Task: estimate the GGA-PBEsol result for Mg2SnGeO6 (R3) (-0.8% uniaxial strain along [1-100]).
Answer: computed E_g 3.2 eV

Task: estimate the rigid-ion Morse (force field) result for ZrGeSi2O8 (C2/m) (+1.6% biaxial strain in the (001) plane).
Answer: mean atomic volume 10 Å^3/atom